Crystal  Case  Functional  Remark  Result
reaction Ru(CH3)Cp(CO)2* + O* → Ru(cyclo[CCHCHCHCH])(CH3)(CO)2* + OH* on Ru(0001) precovered with 10.1 O per nm²  surface cell area 1.59 nm²  rev-vdW-DF2  -  d(C–H) at the transition state for the bond being cleaved 1.51 Å; H···O distance in the TS geometry (bond making) 1.24 Å; magnitude of the imaginary frequency at the transition state in the rigid-slab approximation 1340 cm-1; q_Bader(ads) at the TS -0.49 e; zero-point vibrational energy correction to the forward reaction barrier -0.17 eV
adsorbed CHCOH → adsorbed CCOH + adsorbed H on η2-CuAl(001) with Al/Cu termination, lattice axes labelled so that b < c < a  -  rev-vdW-DF2  -  d(C–H) at the transition state for the bond being cleaved 1.99 Å; magnitude of the imaginary frequency at the transition state in the rigid-slab approximation 667 cm-1; q_Bader(ads) at the TS -1.94 e; zero-point vibrational energy correction to the forward reaction barrier -0.17 eV
Ir(100) surface reaction Ir(acac)3* → Ir(CH₃C(O)CHC(CH₂)O)(acac)2* + H*  acac: acetylacetonate  rev-vdW-DF2  -  d(C–H) at the transition state for the bond being cleaved 1.31 Å; magnitude of the imaginary frequency at the transition state in the rigid-slab approximation 318 cm-1; q_Bader(ads) at the TS -0.28 e; zero-point vibrational energy correction to the forward reaction barrier -0.14 eV
reaction Mo(C₆H₆)₂* → Mo(cyclo[CCHCHCHCHCH])(C₆H₆)* + H* on Mo(321) precovered with 10.8 NH per nm²  surface cell area 1.67 nm²  rev-vdW-DF2  -  d(C–H) at the transition state for the bond being cleaved 1.50 Å; magnitude of the imaginary frequency at the transition state in the rigid-slab approximation 881 cm-1; q_Bader(ads) at the TS -0.40 e; zero-point vibrational energy correction to the forward reaction barrier -0.17 eV
CH₂CHCHCH(ads) → CH₂CHCCH(ads) + H(ads) on the Rh(100) surface  -  rev-vdW-DF2  -  d(C–H) at the transition state for the bond being cleaved 1.54 Å; magnitude of the imaginary frequency at the transition state in the rigid-slab approximation 744 cm-1; q_Bader(ads) at the TS -0.39 e; zero-point vibrational energy correction to the forward reaction barrier -0.16 eV
the reaction cyclo[CH2CH2CH2CH2CH2]* → cyclo[CH2CH2CH2CH2CH]* + H* on Al-terminated D023-ZrAl3(110)  -  rev-vdW-DF2  -  d(C–H) at the transition state for the bond being cleaved 1.57 Å; magnitude of the imaginary frequency at the transition state in the rigid-slab approximation 1149 cm-1; q_Bader(ads) at the TS -0.92 e; zero-point vibrational energy correction to the forward reaction barrier -0.17 eV
Pt(CH₂CHCH₂)₂* → Pt(CH₂CHCH₂)(CH₂CHCH)* + H* elementary reaction on Si-terminated PtSi ((011) facet, axes b < a < c) with an Cl precoverage of 5.7 per nm²  surface cell area 1.58 nm²  rev-vdW-DF2  the layer rearranges into a higher form than its reference, and a lower one may exist; the barrier may be too low, as DFT didn't follow the whole path  d(C–H) at the transition state for the bond being cleaved 1.62 Å; magnitude of the imaginary frequency at the transition state in the rigid-slab approximation 582 cm-1; q_Bader(ads) at the TS -1.23 e; zero-point vibrational energy correction to the forward reaction barrier -0.17 eV
reaction CH4* → CH3* + H* on Al-terminated γ-TiAl(110) precovered with 10.2 CH3 per nm²  surface cell area 1.37 nm²  rev-vdW-DF2  the layer has a lower arrangement that the search missed; the surface itself rearranges; counts from the reactant's rearranged layer; may include a further rebuilding of the surface  d(C–H) at the transition state for the bond being cleaved 1.52 Å; magnitude of the imaginary frequency at the transition state in the rigid-slab approximation 1466 cm-1; q_Bader(ads) at the TS -0.69 e; zero-point vibrational energy correction to the forward reaction barrier -0.10 eV
the reaction CH3CH2C* → CH3CHC* + H* on Si-terminated HfSi(210) (axes b < c < a)  -  rev-vdW-DF2  -  d(C–H) at the transition state for the bond being cleaved 1.66 Å; magnitude of the imaginary frequency at the transition state in the rigid-slab approximation 945 cm-1; q_Bader(ads) at the TS -1.66 e; zero-point vibrational energy correction to the forward reaction barrier -0.15 eV
CH₃CH₂CH₂C* → CH₃CH₂CHC* + H* on Al/Cu-terminated θ-CuAl₂(101)  -  rev-vdW-DF2  -  d(C–H) at the transition state for the bond being cleaved 1.51 Å; magnitude of the imaginary frequency at the transition state in the rigid-slab approximation 1003 cm-1; q_Bader(ads) at the TS -1.72 e; zero-point vibrational energy correction to the forward reaction barrier -0.15 eV
reaction Ni(Me-amd)2* → Ni(CH3NC(CH3)NCH2)(Me-amd)* + H* on Al-terminated Ni2Al3(10-11)  Me-amd: N,N'-dimethylacetamidinate  rev-vdW-DF2  the barrier may be too low, as DFT didn't follow the whole path  d(C–H) at the transition state for the bond being cleaved 2.14 Å; magnitude of the imaginary frequency at the transition state in the rigid-slab approximation 162 cm-1; q_Bader(ads) at the TS -2.83 e; zero-point vibrational energy correction to the forward reaction barrier -0.17 eV
formation of HCN* and H* from adsorbed CH₂N on (010)-oriented ScSi with Sc/Si surface termination (Miller indices for c < a < b)  -  rev-vdW-DF2  -  d(C–H) at the transition state for the bond being cleaved 1.60 Å; magnitude of the imaginary frequency at the transition state in the rigid-slab approximation 807 cm-1; q_Bader(ads) at the TS -1.34 e; zero-point vibrational energy correction to the forward reaction barrier -0.16 eV